Computed values

Calculations on a Si dangling bond (backed by three N) with added Br near the interface of SiO2 on Si3N4 (within non-crystalline Si$_3$N$_4$, 2.0 Å from interface no. 1) with HSE06 hybrid DFT (remark: one site in one model; the site was built around H, so may be tight; a lower structure may be missing; not checked against measurements) yield a passivation reaction energy at the midgap Fermi level of amorphous Si$_3$N$_4$, chemical potential set by Br$_2$ molecules (negative if exothermic) of -2.45 eV and an energy of reaction for passivation from HBr with 1/2 H$_2$ given off, Fermi energy at midgap of amorphous Si$_3$N$_4$ (negative = exothermic) of -1.90 eV.